Calculations on Ba$_2$PdAu$_3$ [Pmm2, no. 25] with r²SCAN yield a real part of the relative permittivity at 633 nm of 2.0 and an ε″(633 nm) of 11.
With r²SCAN, we obtain for ScAlSi [Cmcm] a real part of the relative permittivity at 633 nm of 4.1 and an ε″(633 nm) of 25.
With r²SCAN, we obtain for TiCrB$_4$ [P6/mmm, no. 191] a real part of the relative permittivity at 633 nm of 1.6 and an ε″(633 nm) of 22.
With r²SCAN, we obtain for TiMoGa$_6$ [P4/mmm, no. 123] a real part of the relative permittivity at 633 nm of 18 and an ε″(633 nm) of 23.
With r²SCAN, we obtain for Sc$_4$GaTe$_2$Se [P2/m, no. 10] a real part of the relative permittivity at 633 nm of 2.5 and an ε″(633 nm) of 9.9.
With r²SCAN, we obtain for La2Rh3IrGa4 [P-4m2] a real part of the relative permittivity at 633 nm of -0.13 and an ε″(633 nm) of 21.
Calculations on CaPtAgGa2 [P4/nmm] with r²SCAN yield a real part of the relative permittivity at 633 nm of -13 and an ε″(633 nm) of 13.
With r²SCAN, we obtain for Pd$_3$Ga [Cmcm, no. 63] a real part of the relative permittivity at 633 nm of -7.7 and an ε″(633 nm) of 18.
With r²SCAN, we obtain for MgIr$_5$Al$_4$ [P4/mmm, no. 123] a real part of the relative permittivity at 633 nm of 1.3 and an ε″(633 nm) of 15.
With r²SCAN, we obtain for Pd$_2$PtSb [P4/mmm, no. 123] a real part of the relative permittivity at 633 nm of 4.3 and an ε″(633 nm) of 41.
Calculations on BaMg2Ge [P4/nmm] with r²SCAN yield a real part of the relative permittivity at 633 nm of 6.1 and an ε″(633 nm) of 23.
Calculations on SrLaTe$_2$ [P$\bar{3}$m1, no. 164] with r2SCAN+rVV10 yield a real part of the relative permittivity at 633 nm of 3.1 and an ε″(633 nm) of 2.5.
With r²SCAN, we obtain for La6CoRuSn2 [I4/mmm] a real part of the relative permittivity at 633 nm of 3.2 and an ε″(633 nm) of 18.
With r²SCAN, we obtain for YPtZn$_3$ [P2$_1$/m, no. 11] a real part of the relative permittivity at 633 nm of -8.6 and an ε″(633 nm) of 23.
Calculations on LaY$_3$Se$_4$ [Pm$\bar{3}$m, no. 221] with r2SCAN+rVV10 yield a real part of the relative permittivity at 633 nm of -4.3 and an ε″(633 nm) of 2.5.
With r2SCAN+rVV10, we obtain for ZrBi4 [I-42m] a real part of the relative permittivity at 633 nm of -2.8 and an ε″(633 nm) of 27.
Calculations on Y$_2$PTe [R3m, no. 160] with r2SCAN+rVV10 yield a real part of the relative permittivity at 633 nm of 9.5 and an ε″(633 nm) of 11.
With r²SCAN, we obtain for Sc$_4$Ni$_2$ZnGa [R$\bar{3}$m, no. 166] a real part of the relative permittivity at 633 nm of 4.7 and an ε″(633 nm) of 8.8.
With r²SCAN, we obtain for HoRu₂Ge₂ [I4/mmm, #139] a real part of the relative permittivity at 633 nm of 5.4 and an ε″(633 nm) of 16.
With r²SCAN, we obtain for La$_2$ScRh$_3$As$_4$ [P$\bar{4}$m2, no. 115] a real part of the relative permittivity at 633 nm of 5.6 and an ε″(633 nm) of 12.
With r²SCAN, we obtain for Ti$_2$PtGa$_2$ [P4/mbm, no. 127] a real part of the relative permittivity at 633 nm of 7.2 and an ε″(633 nm) of 24.
Calculations on TaMoB$_2$ [Amm2, no. 38] with r²SCAN yield a real part of the relative permittivity at 633 nm of 0.04 and an ε″(633 nm) of 17.
Calculations on MgHf$_2$Zr [P4/mmm, no. 123] with r²SCAN yield a real part of the relative permittivity at 633 nm of -7.6 and an ε″(633 nm) of 20.
Calculations on Ag$_2$PtIn [P4/mmm, no. 123] with r²SCAN yield a real part of the relative permittivity at 633 nm of -6.4 and an ε″(633 nm) of 9.0.
With r²SCAN, we obtain for Ca$_2$AuGa$_3$ [Fmmm, no. 69] a real part of the relative permittivity at 633 nm of -1.9 and an ε″(633 nm) of 18.
Calculations on BaAu$_3$As [I4mm, no. 107] with r²SCAN yield a real part of the relative permittivity at 633 nm of 2.4 and an ε″(633 nm) of 17.
With r²SCAN, we obtain for Y$_2$Pt$_3$GaAl$_4$ [P$\bar{4}$m2, no. 115] a real part of the relative permittivity at 633 nm of -10 and an ε″(633 nm) of 14.
Calculations on Ca$_3$Mg$_2$In$_9$ [Immm, no. 71] with r²SCAN yield a real part of the relative permittivity at 633 nm of -3.2 and an ε″(633 nm) of 33.
Calculations on Mg2Pt5Cu [I4/mmm] with r²SCAN yield a real part of the relative permittivity at 633 nm of -5.2 and an ε″(633 nm) of 21.
Calculations on NaLiBaSn [F$\bar{4}$3m, no. 216] with r²SCAN yield a real part of the relative permittivity at 633 nm of 6.9 and an ε″(633 nm) of 12.
Calculations on Rh5AgZn6 [Immm] with r²SCAN yield a real part of the relative permittivity at 633 nm of -1.9 and an ε″(633 nm) of 19.
With r²SCAN, we obtain for U5Re3C8 [P4/mbm] a real part of the relative permittivity at 633 nm of 4.4 and an ε″(633 nm) of 19.